First-principles data

- MgZnS2 in Pna2_1, wavelength: 2090: crystal optics for second-harmonic generation (r²SCAN's bands, shifted to HSE06's gap) birefringent walk-off at the best phase-matching orientation for a 2090 nm pump 0.3 degrees, birefringence (λ = 2090 nm) 0.021, shortest phase-matching SHG output wavelength 924 nm